Calculated properties

r2SCAN+rVV10 predicts that SiH2Cl2 adsorbed on Si(100)-(2×1), with one Cl on each dimer atom (coverage 0.85 per nm², intact) has a surface distortion energy of 0.00 eV, a molecular deformation energy on adsorption of 0.00 eV, an interaction energy (E$_{int}$) of the distorted fragments, adsorbate and surface of -0.24 eV, an E$_{c}$^nl contribution to E$_{ads}$ of -0.17 eV, a ΔZPE_ads of 0.01 eV and a highest normal-mode wavenumber of the adsorbate in the harmonic approximation of 2285 cm^-1.